Simulation summary

DFT (r2SCAN) run on rhombohedral LaAlO3, interstitial gold atom (remark: the guest may have taken a host atom's site) finished: Q_Bader(Au), q = -1 = -0.76 e
RPBE//r²SCAN+rVV10 run on clean rhodium (111) surface, reaction AlMe2(OiPr) → AlMe(OiPr)* + Me* (dissociative adsorption), in-plane supercell area 0.99 nm² (remark: not checked against measurements; its electronic state is in doubt; r2SCAN+rVV10's magnetism here may be an artefact) finished: reaction energy ΔE, separated reactants → product = -0.43 eV, reaction energy for the lowest-energy site found, from separated reactants to product = -0.54 eV
hybrid DFT (HSE06) run on wurtzite GaN, complex formed by substitutional lithium on the gallium site and substitutional zinc on the gallium site, total magnetic moment 1 μB for q = 0 and 2 μB for q = -1, metastable configuration at q = 0 (remark: may be a broken-symmetry spin state) finished: mass-weighted displacement ΔQ between charge states 0 and -1 = 1.79 amu^½ Å, ΔR_max between charge states 0 and -1 = 0.22 angstrom
DFT (r2SCAN) run on 4H-SiC, complex formed by silicon on the carbon site and an interstitial oxygen atom, most stable geometry for each charge state (remark: not checked against measurements) finished: lowest principal elastic dipole moment at charge 0 (positive sign: defect expands the lattice) = 26.9 eV, middle principal value of the elastic dipole tensor Pij at q = 0 (positive = expands the crystal) = 27.8 eV, largest eigenvalue of the defect force-dipole tensor at charge 0 (positive when the defect expands the lattice) = 43.8 eV
r²SCAN+rVV10 run on fluorinated anatase TiO2 (001) surface (4.7 terminal F/nm²) with 6.2 HF/nm² adsorbed, 1.28 nm² slab cell (remark: a rebuilt layer, which a real surface needn't reach) finished: mean QTAIM (Bader) atomic charge in the starting surface, surface Ti subsequently bonded to 2 added F = 2.34 e, post-modification mean Bader charge of surface Ti bound to 2 added F = 2.44 e, mean interatomic distance, prior to modification, along the Ti–O back bonds that stay intact, for surface Ti binding 2 added F = 1.936 angstrom, mean interatomic distance along intact Ti–O back bonds in the modified surface, for surface Ti binding 2 added F = 1.934 angstrom
harmonic transition-state theory on r²SCAN+rVV10//rev-vdW-DF2 run on splitting of adsorbed CN into C and N adatoms on Al/Ru-terminated RuAl(110) (remark: the same calculation in rev-vdW-DF2 missed its lab check on barriers; the surface itself rearranges; the slab's lower magnetic state isn't used) finished: log10 of the forward rate constant in s⁻¹ at 200 °C = -2.6, log10 of the forward rate constant in s⁻¹ at 300 °C = 0.1, log10 of the forward rate constant in s⁻¹ at 400 °C = 1.9, log10 of the reverse reaction rate per site in s⁻¹ at unit coverages and 300 °C = -6.0
r²SCAN with a full core hole run on a-Ga-Zn-O (cation ratio Ga:Zn = 1:5), O atom (neighbours Zn at 1.89 Å (which has 4 O), Zn at 1.97 Å (4 O), Zn at 2.01 Å (4 O), Zn at 2.06 Å (5 O)), no defects, quench #1, broadening = 1 eV, energy calibrated to expt. ZnO peak (remark: such values missed their lab check; a learned potential made the glass) finished: X-ray absorption onset E_onset at the O K edge (0.25 Mb criterion) = 532.03 eV, normalized first moment of the O K-edge XAS spectrum over 528–548 eV = 538.63 eV, location of the 1st of 3 maxima in the O K-edge absorption cross-section = 533.9 eV, O K-edge XAS peak position (peak 2 of 3) = 535.9 eV, energy of the 3rd of 3 peaks in the O K-edge XAS spectrum = 546.3 eV
r²SCAN+rVV10 run on α-cristobalite SiO2(101) with 4.9 single silanols per nm², band of the Si-O stretch of OH bonded to Si (mixed with the bend of OH bonded to Si; the lower in wavenumber of 2 such; one mode per cell) at the reacting site after the step Hf-O-H* + SiH3(NiPr2) → Hf-O-SiH3* + HNiPr2 (earlier: HfCl4 binds at O-H and loses Cl as HCl, then H2O replaces the grafted group's Cl with OH, releasing HCl (three times)), 1.6 nm² cell (remark: not checked against measurements; the product may have lower forms) finished: per-cell infrared absorption intensity for light polarized normal to the surface = 27 km/mol
hybrid DFT (HSE06) run on oxygen vacancy near the a-HfO2/a-In2O3 interface, a-In2O3 side, 0.6 Å from interface 1, local coordination 1 Hf + 2 In (remark: one site in one model; one charge is only metastable; the glass itself may hold the carrier; a lower state of another sort isn't counted; a lower structure may be missing; this method missed its lab check; includes rebonding) finished: E − EV of amorphous In2O3 for the vertical +1 → +2 transition = 0.95 eV, reorganization energy in the final charge state, q = +1 → +2 = 1.88 eV, mass-weighted displacement ΔQ between charge states +2 and +1 = 12.0 amu^½ Å
ωB97M-V/SMD//B3LYP-D4 run on the aqueous cleavage of the B-F bond of [BF3-F]⁻ by water (helped by HF), 3 further explicit waters, etchant at 1 mol/L, direct path with no adduct (remark: this method missed its lab check) finished: gas-phase electronic contribution to the activation free energy at 25 °C = 45.0 kJ mol⁻¹, contribution of implicit solvation to the free energy of activation at 25 °C = 51.7 kJ mol⁻¹, ZPE part of the Gibbs barrier (25 °C) = -2.4 kJ mol⁻¹, thermal correction to ΔH‡ at 25 °C (ZPE not included) = 4.9 kJ mol⁻¹, −TΔ‡S (25 °C) = 39.9 kJ mol⁻¹
TASK run on W_Si near the SiO2/Si3N4 interface, a-SiO2 side, 1.2 Å from interface 2, local coordination 1 N + 3 O (remark: one site in one model; a metastable level in HSE06; includes a wider rearrangement of the stack; the same calculation in HSE06 missed its lab check) finished: (0/-1) charge transition level above the a-Si3N4 VBM = 3.38 eV
r²SCAN + transition-state theory with a kT/h prefactor run on O vacancy near the interface of Al-doped HfO2/SiO2 on Si(001), 0.8 Å into the amorphous SiO2 from interface 2, the first interface of SiO2 with HfO2, total charge +1, reaction: among the atoms of Si-H-Si, a step that breaks Si-H, O-Si and Hf-O and forms Si-Si, O-Hf, O-Hf, O-H, O-Hf and O-Al (remark: one path at one site in one model; a more direct path may be much lower; the products have a lower arrangement; not checked against measurements) finished: log10 of the backward rate constant in s⁻¹, including ZPE correction, at 125 °C = -3.8, log10 of the backward rate constant in s⁻¹, including ZPE correction, at 400 °C = 3.2
CCSD(T)//ωB97X-D3(BJ) run on the gas-phase protolysis Ti(CH3O)3Cl + CH3OH → Ti(CH3O)4 + HCl (remark: the same calculation in ωB97M-V missed its lab check on transition metals' reaction enthalpies) finished: ΔH of reaction at 298 K = 31.6 kJ mol⁻¹
DFT (r2SCAN) run on Cl at the coincidence interface of Ru(0001) with O-terminated α-quartz SiO2(0001), one solute atom per 0.82 nm², matched at 13:4 surface cells, rotated by 13.9°, SiO2 strained by -0.9% and -0.9% (remark: this method missed its lab check; an idealized interface, with no sites tried inside the SiO2; a lower, rearranged form isn't counted; may depend strongly on the coverage; the fracture surfaces are metastable; the bare oxygen-rich face may have a lower form) finished: Rice-Wang change in work of separation per solute atom, solute on the Ru fracture surface (negative if embrittling) = -2.68 eV, ΔW_sep per unit area, solute staying with the Ru slab on separation = -0.52 J/m2
LC-ωPBE-D3(BJ)/SMD//B3LYP-D4 run on Hf-O bond scission in Hf(OSiH3)2(OH)-OSiH3 (Hf silicate cluster model) by H2O2 in water without O-O bond cleavage, 3 added explicit waters, c(etchant) = 1 mol/L, via initial addition of the new group to the metal (remark: this method missed its lab check; the metal has fewer neighbors than in many solids, so may react far more easily than its film; the metal may hold too few waters; ωB97M-V's barriers on metals are below measured ones; forms with a further bridge, which can be much lower, were left out) finished: maximum Gibbs energy rise from the reactants or any minimum to a later transition state at 25 °C = 52.3 kJ mol⁻¹, log10 of the per-bond transition state theory rate in s⁻¹ at 25 °C in 1 M etchant = 3.6
r²SCAN+rVV10 run on clean diamond C(100)(2×1), symmetric-dimer reconstruction, surface C atom (bonded to 3 C, and to O of the adsorbate; 0.1 Å above the adsorbate-free surface's top heavy atom) beside reacted MeOH (split into CH3O (on C) and H (on C)), 0.99 nm⁻² coverage (remark: other products may be lower) finished: shortest C–C bond = 1.53 angstrom, d_max(C–C) = 1.63 angstrom, surface–adsorbate C–O bond length = 1.39 angstrom
r²SCAN+rVV10 run on Ta(110) with 3.3 F/nm² on the terrace, etch step *TaOF + *F → TaOF2(g) (the Ta is an adatom, and takes F from the terrace), 1.23 nm² slab cell (remark: not checked against measurements) finished: activation barrier = 0.92 eV
TASK run on an O vacancy with added N near the interface of amorphous HfO2 on amorphous InGa3Zn2O8, 0.7 Å into the amorphous InGa3Zn2O8 from interface 1 (remark: one site in one model; a metastable level in HSE06; includes a wider rearrangement of the stack; the same calculation in HSE06 missed its lab check) finished: (+4/+3) charge transition level above the a-InGa3Zn2O8 VBM = 1.30 eV
r²SCAN+rVV10 run on dimerized Si(100) slab (2×1 reconstruction, one terminal H per dimer atom), band of the N-C stretch of CH2 bonded to C and N (mixed with the N-C stretch of CH3 bonded to N; the higher in wavenumber of 2 such; 3 modes per cell) at the reacting site after the step Si-H* + Hf(NEtMe)4 → Si-Hf(NEtMe)3* + HNEtMe, 1.2 nm² per periodic cell (remark: the product may have lower forms) finished: mean bond distance of the stretching bonds = 1.453 angstrom, axial component of the bond's Cartesian interatomic force constant = 19.0 eV/Å², portion of the band attributable to the stated motion = 39 %
DD-PBE0 on HSE06 geometries run on cassiterite (SnO2), substitutional yttrium on the tin site, charge +1, spin 1, about C2v symmetry, nucleus: Sn with 6 O at 1.99 to 2.16 Å, 2.16 Å from the atom with the most spin, mean of 2 alike (remark: the isotropic part lacks core polarization) finished: isotropic ¹¹⁹Sn hyperfine coupling constant A_iso = 57.1 MHz, ¹¹⁹Sn dipolar hyperfine coupling T (A∥ = a_iso + 2T) = 2.77 MHz
HSE06 on r²SCAN geometries run on a-In-Zn-O (cation ratio In:Zn = 1:5), O atom (bonded to 4 Zn; 3.06 Å from the defect) at an O vacancy with one H 4.0 Å away (charge -1; as H on metal; the missing O was bonded to 4 Zn; the metals nearest to the vacant site are In at 1.9 Å, Zn at 2.0 Å, Zn at 2.0 Å, Zn at 2.0 Å and In at 3.2 Å) (remark: such values missed their lab check; a learned potential made the glass; it may ionize in a larger cell; metals trap two of the electrons, and in HSE06 such forms are almost never as stable as charge +1) finished: nuclear quadrupole coupling constant C_Q of ¹⁷O = -2.98 MHz
r²SCAN on HSE06 geometries run on cubic Y2O3, complex formed by substitutional aluminum on the yttrium site and substitutional nitrogen on the oxygen site, charge +2, spin 1/2, on the Y site with 6 O at a mean 2.28 Å, about C1 symmetry, nucleus: O with 1 Al at 1.81 Å and 3 Y at 2.30 to 2.45 Å, 2.73 Å from the atom with the most spin finished: CQ(¹⁷O) = -1.85 MHz, net spin within the atom's Voronoi cell = 0.015 electrons
DFT (r2SCAN) run on missing O atom with H added, near the boundary of amorphous ZrO2 on amorphous Al2O3, in the amorphous ZrO2, 5.4 Å away from interface 1 (remark: one site in one model; the glass itself may hold the carrier; includes a wider rearrangement of the stack; its depth differs with its charge; the same calculation in HSE06 missed its lab check) finished: (+1/-1) charge transition level above the a-ZrO2 VBM = 3.56 eV
DFT (r2SCAN) run on hexagonal GeO2, substitutional nickel on the germanium site (remark: this charge state isn't settled) finished: Q_Bader(Ni), q = +5 = 1.42 e, Q_Bader(Ni), q = +3 = 1.45 e, Q_Bader(Ni), q = 0 = 1.64 e, Q_Bader(Ni), q = -1 = 1.58 e, Q_Bader(Ni), q = -2 = 1.33 e